Calculated properties

[r²SCAN+rVV10] Cu2 Li2 Pa1 Te4 (C2/m, #12): net magnetic moment = 0.00 μB per atom
[r²SCAN+rVV10] Cr1 I1 Te1 (P3m1, #156): site moments (Cr) = 3.20 μB, site moments (Te) = -0.23 μB, site moments (I) = -0.05 μB
[r²SCAN+U] Cr2P4O13 (chromium(III) tetraphosphate) (P21/c, #14): effective density of valence states at 300 K = 6.5e+20 per cm³, distance to the next valence band of its spin = 0.00 eV, distance to the valence top of the other spin = 0.88 eV
[r2SCAN] Gd2(CN2)NI (Cmmm): energy above hull = 0.0 meV/atom, cohesive energy = 5.79 eV/atom, density = 6.71 g/cm³, formation energy with spin-orbit coupling = -1.321 eV/atom
[r²SCAN+U shifted to the HSE06 gap] Sr3LaMnCrO8 (Amm2): refractive index at long wavelengths = 2.09, electronic permittivity = 4.39, refractive index at 589 nm = 2.16, birefringence at long wavelengths = 0.031, birefringence at 589 nm = 0.028, Abbe number = 23
[r2SCAN] Pt1 Sb2 Ti5 (I4/mcm, #140): bulk modulus = 134 GPa
[r2SCAN] Ca1 Mg4 Sc1 (F-43m, #216): volume = 25.6 Å³ per atom
[GW (G0W0@r²SCAN)] Ba6 O8 Zr1 (Fm-3m, #225): calculated band gap = 4.41 eV